With r²SCAN, we obtain for Ag2NiVS4 (space group #111) a net magnetic moment of 0.0 μB per atom. With r²SCAN+U, we obtain for AgCu2RuF8 (space group #2) a net magnetic moment of 0.0 μB per atom. Calculations on Pd14GaAl (space group P4/mmm) with r²SCAN yield a net magnetic moment of 0.0 μB per atom. With r²SCAN, we obtain for Mn5Co6Ga (space group #65) a net magnetic moment of 1.7 μB per atom. With r²SCAN+U, we obtain for CsUNb2O8 (space group P-3m1) a net magnetic moment of 0.1 μB per atom. Calculations on Na2Tl3RuO6 (space group C2/m) with r²SCAN yield a net magnetic moment of 0.1 μB per atom. Calculations on NaEuTlSn (space group #216) with r²SCAN yield a net magnetic moment of 0.0 μB per atom. With r²SCAN+U, we obtain for EuCoP2O7 (space group #2) a net magnetic moment of 0.4 μB per atom. Calculations on TiV2W (space group #123) with r²SCAN yield a net magnetic moment of 0.6 μB per atom. Calculations on MgMn3Br8 (space group #166) with r²SCAN+U+rVV10 yield a net magnetic moment of 0.0 μB per atom. With r²SCAN, we obtain for Mn3B4 (space group #71) a net magnetic moment of 1.0 μB per atom. Calculations on Na4CeNp3S8 (space group #166) with r²SCAN yield a net magnetic moment of 0.8 μB per atom. Calculations on Ag3TcBr2F6 (space group #12) with r²SCAN yield a net magnetic moment of 0.2 μB per atom. Calculations on Y3AgZn3 (space group #12) with r²SCAN yield a net magnetic moment of 0.1 μB per atom. Calculations on Hf2ZrCo3 (space group #65) with r²SCAN yield a net magnetic moment of 0.5 μB per atom. With r²SCAN, we obtain for YbFe4Al8 (space group #139) a net magnetic moment of 0.6 μB per atom.